{"formula": "short-circuited Pt(001)/BaTiO3(001)/Pt(001) capacitor with a tetragonal P4mm film", "case": "17 cation planes thick, ending in BaO, at -3% biaxial strain, fcc Pt strained to fit the film, single domain", "xc": "r²SCAN+rVV10", "remark": "not checked against measurements; an interface reacted", "out-of-plane zero-field polarization of the structure in the film's middle [μC/cm²]": 54.5, "electric displacement field in the film's middle [μC/cm²]": 54.9, "out-of-plane strain in the film's middle (relative to the bulk at the same in-plane lattice) [%]": 0.4}
{"formula": "amorphous mixed oxide of indium, gallium and zinc in the atomic proportions 2:2:1", "case": "O atom (of a hydroxyl; neighbours Zn at 1.99 Å (which has 4 O), In at 2.26 Å (6 O), In at 2.47 Å (4 O); H at 0.969 Å; 0.97 Å from the defect) at interstitial H (charge -1; as a hydroxyl; nearest metals Zn at 2.2 Å, In at 2.5 Å, In at 2.6 Å, Ga at 2.7 Å and Zn at 2.7 Å)", "xc": "HSE06 ΔSCF on r²SCAN geometries", "remark": "a learned potential made the glass; metals trap two of the electrons, and in HSE06 such forms are almost never as stable as charge +1; includes a lasting rearrangement of the glass; without the cell's charged background, about 0.2 eV higher per unit of positive charge", "core-level O 1s binding-energy shift (relative to its element's mean in the defect-free film) [eV]": 1.76}
{"formula": "In-Ga-O in the amorphous phase (In:Ga at. ratio 3:1)", "case": "In atom (bonded to 5 O; to 6 O without the defect; 2.49 Å from the defect) at an O vacancy (charge +2; the missing O was bonded to 4 In; nearest metals In at 2.3 Å, In at 2.3 Å, In at 2.5 Å, In at 3.0 Å and In at 3.2 Å)", "xc": "r2SCAN", "remark": "such values missed their lab check, which had only other elements; a learned potential made the glass; includes a lasting rearrangement of the glass", "quadrupole coupling C_Q of ¹¹⁵In [MHz]": 135, "field-gradient asymmetry η": 0.66}
{"formula": "H-covered diamond(001)-2×1", "case": "reaction H* + H* → H2(g) (recombinative desorption) at the two atoms of one dimer (C-H and C-H), in-plane supercell area 1.01 nm²", "xc": "HSE06-D3(BJ)//r²SCAN+rVV10", "remark": "r2SCAN+rVV10 missed its lab check on barriers; a spin crossing wasn't calculated; its electronic state is in doubt; the saddle may be that of another motion", "activation barrier [eV]": 4.63, "reverse barrier (from the adsorbed products) [eV]": 0.73, "overall barrier (largest rise from any state to a later one, desorption included) [eV]": 4.70}
{"formula": "SiHF3 adsorbed on Co/Si-terminated CoSi(100)", "xc": "detailed balance with unit sticking on rev-vdW-DF2", "remark": "this method missed its lab check on binding energies", "log10 of the desorption rate constant in s⁻¹ (200 °C)": 4.1, "log10 of the desorption rate constant in s⁻¹ (300 °C)": 6.2, "log10 of the desorption rate constant in s⁻¹ (400 °C)": 7.6}
{"formula": "diamond cubic Si", "sg": "Fd-3m", "case": "interstitial oxygen atom paired with an interstitial carbon atom, charge +1, spin 1/2, about Cs symmetry, nucleus: Si with 4 Si at 2.33 to 2.36 Å, 5.15 Å from the atom with the most spin, mean of 2 alike", "xc": "HSE06", "remark": "sensitive to the k-mesh; the isotropic part lacks core polarization", "isotropic ²⁹Si hyperfine coupling a [MHz]": -12.3, "axial ²⁹Si hyperfine coupling b (A∥ = a + 2b) [MHz]": -1.98}
{"formula": "methylated amorphous SiO2 (a model of SiOCH), with 2.8 Si-CH3 and 1.4 OH per nm²", "case": "reaction O-H* + SiMe2Cl2 → O-SiMe2Cl* + HCl (SiMe2Cl2 = dichlorodimethylsilane), 1.45 nm² cell, gas at 10 Pa", "xc": "transition-state theory on r²SCAN+rVV10", "remark": "this method missed its lab check on sticking probabilities; one patch of a glass that a learned potential made; the slab may have a lower form", "Arrhenius activation energy of the reaction from the adsorbed state (250 °C) [eV]": 1.11, "log10 of the prefactor of the reaction from the adsorbed state in s⁻¹ (250 °C)": 11.6, "log10 of the rate constant of the reaction from the adsorbed state in s⁻¹ (250 °C)": 0.9, "log10 of the reverse rate constant in s⁻¹ (250 °C)": -1.1, "log10 of the reaction probability per collision (250 °C)": -10.8}
{"formula": "pristine Ru(0001)", "case": "aniline adsorbed, in-plane cell area 1.01 nm²", "xc": "r²SCAN+rVV10", "molecular adsorption energy (negative if bound) [eV]": -3.48}
{"formula": "splitting of CH3NH2* into CH3* + NH2* on the mixed aluminum/scandium-terminated Al3Sc(111) surface", "xc": "harmonic transition-state theory on r²SCAN+rVV10//rev-vdW-DF2", "remark": "the same calculation in rev-vdW-DF2 missed its lab check on barriers", "log10 of the forward rate constant in s⁻¹ (200 °C)": -5.9, "log10 of the forward rate constant in s⁻¹ (300 °C)": -2.5, "log10 of the forward rate constant in s⁻¹ (400 °C)": -0.1, "log10 of the backward rate constant in s⁻¹ (300 °C, per site at unit coverages)": -9.5, "log10 of the reaction probability per collision from the gas (300 °C)": -8.5}
{"formula": "hydroxylated m-ZrO2(-111) slab carrying 4.5 bridging OH per nm²", "case": "reaction O-H* + Hf(NMe2)4 → O-Hf(NMe2)3* + HNMe2 (Hf(NMe2)4 = tetrakis(dimethylamido)hafnium), 1.33 nm² periodic slab, gas held at 10 Pa", "xc": "transition-state theory on optB88-vdW//r²SCAN+rVV10", "remark": "r2SCAN+rVV10 missed its lab check on sticking probabilities; includes a rearrangement of the surface", "log10 of the net rate per site in s⁻¹, ignoring competing reactions (150 °C)": 4.1, "log10 of the net rate per site in s⁻¹, ignoring competing reactions (250 °C)": 4.1, "log10 of the net rate per site in s⁻¹, ignoring competing reactions (350 °C)": 4.0, "log10 of the net rate per site in s⁻¹, ignoring competing reactions (450 °C)": 4.0}
{"formula": "gas-phase proton-transfer reaction SiH3N(CH3)2 + CH3OH → SiH3OCH3 + HN(CH3)2", "xc": "PW6B95-D3(BJ)//ωB97X-D3(BJ)", "remark": "the same calculation in ωB97M-V missed its lab check on activation energies", "activation enthalpy at 298 K (from separated reactants, singlet path) [kJ/mol]": 54.9}
{"formula": "gas-phase proton-transfer reaction IrF6 + HCOOH → Ir(HCOO)F5 + HF", "xc": "ωB97X-D3(BJ)", "Ir-O distance (new bond in the first product) [Å]": 2.03, "Ir-O Mayer bond order (new bond in the first product)": 0.60, "Hirshfeld charge on the Ir in the first product [e]": 0.71, "H-F distance (new bond in the second product) [Å]": 0.93, "H-F Mayer bond order (new bond in the second product)": 0.97}
{"formula": "rutile (TiO2)", "case": "oxygen monovacancy, charge +2, atom: O with 3 Ti at 1.78 to 1.98 Å, 4.0 Å from the defect", "xc": "r²SCAN ΔSCF", "remark": "such values missed their lab check", "core-level O 1s binding-energy shift (relative to the perfect crystal) [eV]": 0.63, "initial-state part of the O 1s shift (relative to the perfect crystal) [eV]": 0.45, "final-state (screening) part of the O 1s shift (relative to the perfect crystal) [eV]": 0.18}
{"formula": "wurtzite AlN with La on 16.7% of the cation sites", "case": "(0001) film at +1% biaxial strain, one quasi-random Al40La8N48 cell", "xc": "PBEsol", "remark": "the same calculation in r2SCAN+rVV10 missed its lab check", "electromechanical coupling kt² [%]": 6.2}
{"formula": "gas-phase dissociation c-C4HF7⁺ (rearranged) → c-C4F7⁺ + H", "case": "parent molecule: heptafluorocyclobutane", "xc": "ωB97M-V//ωB97X-D3(BJ)", "remark": "not checked against measurements", "dissociation energy at 0 K [eV]": 3.24}
{"formula": "rhombohedral ZnInGaO4", "sg": "R3m", "case": "magnesium substituting for gallium", "xc": "r²SCAN with HSE06 band edges + a polaron self-interaction correction", "remark": "may be too deep; the host's gap may be too narrow; this method missed its lab check", "transition level above valence band (0/-1) [eV]": 0.83, "transition level below conduction band (0/-1) [eV]": 2.19}
{"formula": "Ta", "sg": "Im-3m", "case": "dissolved Ti", "xc": "optB86b-vdW on r²SCAN geometries", "remark": "the same calculation in r2SCAN missed its lab check on differences between solutes", "equilibrium activation energy of diffusion by vacancies, from its most stable site [eV]": 3.84}
{"formula": "a-HfO2 (6.7 OH/nm²)", "case": "reaction Hf(NMe2)4 → HfC8H24N4(H)* (in which the surface's O-H bond parts, with what it took from the surface in brackets; Hf(NMe2)4 = tetrakis(dimethylamido)hafnium) at a full inhibitor layer of (dimethylamino)trimethylsilane (bound by SiMe3(NMe2) + H* → SiC3H9* + C2H7N; 2.5 per nm²), less one molecule per cell,, 1.19 nm² periodic slab, gas held at 10 Pa", "xc": "transition-state theory on r²SCAN+rVV10", "remark": "not checked against measurements; from a constrained structure, not a true saddle; one patch of a glass that a learned potential made; with estimated vibrations", "log10 of the prefactor of the reaction from the adsorbed state in s⁻¹ (250 °C)": 9.9, "log10 of the rate constant of the reaction from the adsorbed state in s⁻¹ (250 °C)": 8.3}
{"formula": "amorphous WO3 with 4.1 OH per nm² (a model of tungsten's native oxide)", "case": "reaction [C4H12NSi]H* + MoCl5 → [C4H12NSi]MoCl4* + HCl at a full inhibitor layer of bis(dimethylamino)dimethylsilane (bound by SiMe2(NMe2)2 + 2 H* → SiC4H13N* + C2H7N; 2.0 per nm²), 1.46 nm² cell", "xc": "optB88-vdW//r²SCAN+rVV10", "remark": "not checked against measurements; a product has no bond to the surface, and might desorb; one patch of a glass that a learned potential made; other bonds change too; the reference layer relaxed to a lower form", "reaction energy (from the separated reactants to the adsorbed products) [eV]": -1.25, "reaction energy (from the separated reactants to the separated products) [eV]": -0.76}
{"formula": "α-Al2O3", "sg": "R-3c", "case": "ruthenium substituting for aluminum, total magnetic moment 1 μB for q = -4 and 0 μB for q = -5", "xc": "HISS", "remark": "one charge is never the lowest (negative U); an unsure charge correction; such values missed their lab check", "vertical photoionization energy (electron release from charge -5) [eV]": 2.45, "vertical emission energy if radiative (hole capture at charge -5) [eV]": 7.00}
{"formula": "F⁻ formation from gaseous GeF3 by electron-induced ion-pair dissociation, leaving GeF2⁺", "xc": "B2GP-PLYP-D3(BJ)//ωB97X-D3(BJ)", "remark": "not checked against measurements", "thermochemical threshold energy at 0 K [eV]": 11.01}
{"formula": "Hf substituting for Ga at the 180° domain wall on (21-30) in wurtzite GaN", "case": "IDB* with kinks 2.5 u.c. apart, migration step = shift of the existing kinks, q = +1, A_wall = 87 Å² per defect", "xc": "r²SCAN+rVV10", "remark": "not checked against measurements; uncorrected for its images' field, which can attract the wall", "binding energy to the wall (positive if they attract) [eV]": 0.123, "size of its energy difference between the two domains [eV]": 0.000}
{"formula": "tetragonal (P42/nmc) Hf0.5Zr0.5O2 with Ga on 6.25% of the cation sites and compensating vacancies on 1.56% of the O sites", "case": "clamped to the polar phase's (001) plane at 0% biaxial strain, in its own lowest orientation, one quasi-random Hf15Zr15Ga2O63 cell", "xc": "r²SCAN+rVV10", "remark": "the tetragonal cell is distorted, and is tetragonal only on average", "mean Bader charge of Ga [e]": 1.99, "mean Bader charge of Hf [e]": 2.73, "mean Bader charge of Zr [e]": 2.69, "mean Bader charge of O [e]": -1.35}
{"formula": "amorphous mixed oxide of indium, gallium and zinc in the atomic proportions 2:1:2", "case": "O atom (neighbours Ga at 1.82 Å (which has 4 O), Zn at 1.88 Å (4 O), In at 2.13 Å (6 O)), pristine, quenched model 2, 1 eV broadening, energies calibrated against the measured ZnO peak", "xc": "r²SCAN with half a core hole", "remark": "not checked against measurements; a learned potential made the glass", "peak cross-section of the O K-edge absorption (1st of 2 peaks) [Mb]": 0.97, "peak cross-section of the O K-edge absorption (2nd of 2 peaks) [Mb]": 1.27}